[PET-MAD-S 1.6 (machine-learned potential)] tetragonal W2NbSb in P4_2/mmc, No. 131: bulk modulus = 214 GPa
[r2SCAN+D3(BJ)] monoclinic SrCaBi4O8 in Cm, No. 8, +2.4% (100) biaxial strain: longest distance from O to its first shell of neighbours = 2.298 Å, strain normal to the (100) plane = -1.113 %
[DFT-PBEsol] Pb4Sb2O in I4/mmm: shear modulus (Hill average) = 20.39 GPa, Young's modulus (Hill average) = 54.50 GPa, elastic constant C11 = 103.2 GPa, elastic constant C12 = 31.23 GPa, elastic constant C13 = 30.48 GPa, elastic constant C33 = 108.9 GPa
[r2SCAN+D3(BJ)] CdI2-type SiS2, +1% uniaxial strain parallel to [11-20]: lowest optical phonon at the zone centre (negative if imaginary) = 239.1 cm⁻¹, mean lattice thermal conductivity at 300 K = 24.02 W/(m K), lattice thermal conductivity across the c axis at 300 K = 34.56 W/(m K), lattice thermal conductivity along the c axis at 300 K = 2.931 W/(m K), mean lattice thermal conductivity at 300 K with a single isotope of each element = 24.33 W/(m K)
[DFT-PBEsol] orthorhombic Mg5CdS3Se3 in Pmm2, No. 25: volume = 19.3 Å³/atom
[DFT-PBEsol] hexagonal La2SeSHF in P-6m2, No. 187, (2+2) SL: bulk modulus = 87 GPa
[DFT-PBEsol] monoclinic In2IBr in C2/m, No. 12: volume = 37.9 Å³/atom
[DFT-PBEsol] tetragonal MgGa2SnN4 in I-42m, No. 121: elastic Debye temperature = 532.4 K
[DFT-PBEsol] TaAg3 in P-6m2: density of states within about 0.2 eV of the Fermi level = 0.476 states/eV per atom, mean Fermi velocity = 6.368 10⁵ m/s, Drude plasma energy (mean over directions) = 6.050 eV, Drude plasma energy (in the basal plane) = 6.828 eV, Drude plasma energy (along c) = 4.069 eV, resistivity times mean free path, ρλ (mean over directions) = 10.86 10⁻¹⁶ Ω m²
[PBEsol+D3(BJ)+SOC] KYSSe in R3m: lowest optical phonon at the zone centre (negative if imaginary) = 116.5 cm⁻¹
[PET-OMat-S (machine-learned potential)] ZrTiCo6Al4 in I4/mmm: bulk modulus = 136 GPa
[DFT-PBEsol] ZnMoN2 in P63/mmc (remark: doubtful: the gap is so narrow that the bands may be inverted): electron effective mass = 0.50 m_e